DFT results

* a-Si:H supercell of composition H12Si108 (hydrogen atomic fraction 10%), reaction Si-H + NH3 → Si-NH2 + H2 of one molecule with one Si-H bond, for a typical Si–H bond of 1.5 Å, d(Si–H) = 1.50 Å and d(Si–Si) = 2.30, 2.32, 2.32 Å at the attacked Si, departing H coordinated to 1 Si: transition-state theory on r2SCAN+rVV10 (remark: not checked against measurements; a learned potential made the glass; other bonds change too; some cells of the glass have a lower form; the highest of 2 saddles; no tunnelling or back reaction) log10 of the reaction rate per bond in s⁻¹ at 400 °C, in equilibrium with the gas at 1 bar -2.6, log10 of the reaction rate per bond in s⁻¹ at 900 °C, in equilibrium with the gas at 1 bar 1.0
* glassy Hf2Si2O5N2, reaction Hf-O + NH3 → Hf-NH2 + H-O of one molecule with one Hf-O bond, one representative reaction site, r(Hf–O) = 2.33 Å, first shell of attacked Hf: 5 O + 2 N, of leaving O: 1 Si + 2 Hf, at 87° and 108° from the O–Hf bond: transition-state theory on r2SCAN+rVV10 (remark: not checked against measurements; a learned potential made the glass; other bonds change too; the search is unsure in glasses with a metal; the attacked bond doesn't fully break; no tunnelling or back reaction) log10 of the reaction rate per bond in s⁻¹ at 400 °C, in equilibrium with the gas at 1 bar -7.5, log10 of the reaction rate per bond in s⁻¹ at 900 °C, in equilibrium with the gas at 1 bar -2.2
* glassy GeSe, reaction Ge-Ge + H2S → Ge-SH + H-Ge of one molecule with one Ge-Ge bond, representative site, bond length 2.72 Å, first shell of attacked Ge: 2 Se + 1 Ge, first shell of leaving Ge: 2 Se + 2 Ge at 114°, 115°, 127° to the bond: transition-state theory on r2SCAN+rVV10 (remark: not checked against measurements; a learned potential made the glass; other bonds change too; includes a lasting rearrangement of the glass; no tunnelling or back reaction) log10 of the reaction rate per bond in s⁻¹ at 400 °C, in equilibrium with the gas at 1 bar -4.2, log10 of the reaction rate per bond in s⁻¹ at 900 °C, in equilibrium with the gas at 1 bar -0.1
* Si28B24N54C8H10 model of amorphous SiBCN with 8 at.% hydrogen, reaction B-N + CH3OH → B-OCH3 + H-N of one molecule with one B-N bond, for one 1.44 Å bond taken as typical, between an attacked B with 2 N and 1 C nearest neighbours and a leaving N with 2 B and 1 Si at 117° and 121° to the bond: transition-state theory on r2SCAN+rVV10 (remark: not checked against measurements; the glass is a bond-switching model; other bonds change too; this glass's gap and easiest reactions may be those of defects; the attacked bond doesn't fully break; counted from a lower form of the glass; no tunnelling or back reaction) log10 of the reaction rate per bond in s⁻¹ at 400 °C, in equilibrium with the gas at 1 bar -5.0, log10 of the reaction rate per bond in s⁻¹ at 900 °C, in equilibrium with the gas at 1 bar -1.1
* amorphous La2Si2O7, reaction Si-O + CH3OH → Si-OCH3 + H-O of one molecule with one Si-O bond, at one 1.62 Å bond picked for a low transition state, with the attacked Si bonded to 4 O, and the leaving O to 1 Si and 2 La at angles of 85° and 125° to the bond: transition-state theory on r2SCAN+rVV10 (remark: not checked against measurements; a learned potential made the glass; other bonds change too; the search is unsure in glasses with a metal; rough, as the saddle's unstable mode wasn't resolved; no tunnelling or back reaction) log10 of the reaction rate per bond in s⁻¹ at 400 °C, in equilibrium with the gas at 1 bar 3.0, log10 of the reaction rate per bond in s⁻¹ at 900 °C, in equilibrium with the gas at 1 bar 3.2
* glassy HfSiO4, reaction Si-O + CH3OH → Si-OCH3 + H-O of one molecule with one Si-O bond, one 1.59 Å bond screened for low product energy, nearest neighbours 4 O for the attacked Si and 1 Si plus 1 Hf for the leaving O, whose bond angle is 103°: transition-state theory on r2SCAN+rVV10 (remark: not checked against measurements; a learned potential made the glass; other bonds change too; may be several orders of magnitude too high; the search is unsure in glasses with a metal; leaves out any barrier to the bond's final parting; no tunnelling or back reaction) log10 of the reaction rate per bond in s⁻¹ at 25 °C, in equilibrium with the gas at 1 bar -8.5
* amorphous Al3O3N, reaction Al-O + H2 → Al-H + H-O of one molecule with one Al-O bond, at one 1.79 Å bond picked as typical, with the attacked Al bonded to 2 O and 2 N, and the leaving O to 3 Al at angles of 119° and 139° to the bond: transition-state theory on r2SCAN+rVV10 (remark: not checked against measurements; a learned potential made the glass; other bonds change too; the search is unsure in glasses with a metal; rough, as the saddle's unstable mode wasn't resolved; the attacked bond doesn't fully break; no tunnelling or back reaction) log10 of the reaction rate per bond in s⁻¹ at 400 °C, in equilibrium with the gas at 1 bar -15.0, log10 of the reaction rate per bond in s⁻¹ at 900 °C, in equilibrium with the gas at 1 bar -5.9
* glassy ZnSnO3, reaction Sn-O + NH3 → Sn-NH2 + H-O of one molecule with one Sn-O bond, for one 2.03 Å bond chosen as representative, with 6 O around the Sn under attack and 1 Zn plus 2 Sn around the leaving O, at 106° and 128° to the bond: transition-state theory on r2SCAN+rVV10 (remark: not checked against measurements; a learned potential made the glass; other bonds change too; may be several orders of magnitude too high; the search is unsure in glasses with a metal; rough, as the saddle's unstable mode wasn't resolved; the energy may include a settling of the glass; a higher saddle may lie on the way; no tunnelling or back reaction) log10 of the reaction rate per bond in s⁻¹ at 25 °C, in equilibrium with the gas at 1 bar -39.8
* glassy InGaZnO4, reaction Ga-O + CH3OH → Ga-OCH3 + H-O of one molecule with one Ga-O bond, at one 1.91 Å bond between the attacked Ga (bonded to 5 O) and the leaving O (bonded to 2 Ga and 1 In, at 104° and 105° to the bond), selected for its low transition state: transition-state theory on r2SCAN+rVV10 (remark: not checked against measurements; a learned potential made the glass; other bonds change too; the search is unsure in glasses with a metal; rough, as the saddle's unstable mode wasn't resolved; no tunnelling or back reaction) log10 of the reaction rate per bond in s⁻¹ at 400 °C, in equilibrium with the gas at 1 bar -1.7, log10 of the reaction rate per bond in s⁻¹ at 900 °C, in equilibrium with the gas at 1 bar 0.3